First-principles data

Compound, Symmetry, Functional, Result
LaCr2AmO6, #26, r2SCAN+U, b-axis electron effective mass 9.5 m_e; electron effective mass along the c axis 14 m_e
AgPuCl4, #12, r2SCAN+rVV10, electron effective mass along the a axis 42 m_e; b-axis electron effective mass 49 m_e
RbMgUBr6, #163, r2SCAN+U, electron eff. mass (ab plane) 4.2 m_e
HfSn(PO4)2, #12, DFT-r2SCAN, b-axis electron effective mass 1.2 m_e; CB effective mass m_e* at 11° from the a* direction 6.3 m_e; conduction-band effective mass at 11° from the c axis 9.4 m_e
Lu5Ru2O12, C2/m, DFT-r2SCAN, electron mass 2° off the a-axis 5.3 m_e; b-axis electron effective mass 19 m_e; conduction-band effective mass at 2° from the normal to the (001) plane 28 m_e
TaF5, #62, r2SCAN+rVV10, b-axis electron effective mass 1.4 m_e
NaLi2AsO4, #31, DFT-r2SCAN, b-axis electron effective mass 0.52 m_e; electron effective mass along the c axis 0.53 m_e; electron effective mass along the a axis 0.56 m_e
SrIn2(P2O7)2, #15, DFT-r2SCAN, conduction-band effective mass at 9° from the normal to the (001) plane 0.49 m_e; electron mass 9° off the a-axis 0.56 m_e; b-axis electron effective mass 0.58 m_e
TmSc3(BO3)4, #2, DFT-r2SCAN, electron effective mass at 17° from [110] 1.7 m_e; electron effective mass at 16° from [1−11] 2.0 m_e; electron effective mass at 17° from [1−1−1] 2.1 m_e
Ra2CuWO6, #139, DFT-r2SCAN, electron eff. mass (ab plane) 2.0 m_e
C5H5CdCl3N4, #14, r2SCAN+rVV10, conduction-band effective mass at 5° from the normal to the (001) plane 3.7 m_e; b-axis electron effective mass 4.9 m_e; electron mass 5° off the a-axis 11 m_e
CsC4O2N2H3S, #12, DFT-r2SCAN, conduction-band effective mass at 12° from the c axis 2.6 m_e; CB effective mass m_e* at 12° from the a* direction 9.4 m_e; b-axis electron effective mass 15 m_e
SrMnN2, #14, DFT-r2SCAN, electron effective mass along the c axis 0.88 m_e; b-axis electron effective mass 1.0 m_e
Ba2CaPbSe4, #10, r2SCAN+rVV10, b-axis electron effective mass 0.39 m_e; electron effective mass at 2° from [101] 0.41 m_e; electron effective mass at 2° from [10−1] 0.77 m_e
SiP4H8, #14, r2SCAN+rVV10, b-axis electron effective mass 1.1 m_e; electron effective mass at 19° from [101] 1.3 m_e; electron effective mass at 13° from [10−1] 3.1 m_e
CuInSiTe4, #82, r2SCAN+rVV10, electron eff. mass (ab plane) 0.54 m_e; electron effective mass along the c axis 0.66 m_e
WSe2, P-6m2, r2SCAN+rVV10, electron eff. mass (ab plane) 0.63 m_e; electron effective mass along the c axis 0.50 m_e
Ag2ZrS3, #12, DFT-r2SCAN, b-axis electron effective mass 0.82 m_e; electron mass 2° off the a-axis 2.2 m_e; conduction-band effective mass at 2° from the normal to the (001) plane 5.5 m_e
Tl2MnSnF6, #148, r2SCAN+U, electron eff. mass (ab plane) 1.3 m_e; electron effective mass along the c axis 0.64 m_e
C6H18CaN2O7, C2/c, r2SCAN+rVV10, electron effective mass along the a axis 2.2 m_e; b-axis electron effective mass 14 m_e; conduction-band effective mass normal to the (001) plane 24 m_e
(NO2)IrF6, #65, r2SCAN+rVV10, b-axis electron effective mass 14 m_e
Na2UN3, #12, DFT-r2SCAN, b-axis electron effective mass 1.5 m_e; CB effective mass m_e* at 5° from the a* direction 2.5 m_e; conduction-band effective mass at 5° from the c axis 6.8 m_e
Rb6AuBr5, #12, r2SCAN+rVV10, electron effective mass at 12° from [101] 1.3 m_e; b-axis electron effective mass 1.6 m_e; electron effective mass at 12° from [10−1] 1.7 m_e
C4H10N3O5P, #2, r2SCAN+rVV10, conduction-band effective mass at 6° to the b direction 1.7 m_e; electron effective mass along the a axis 6.2 m_e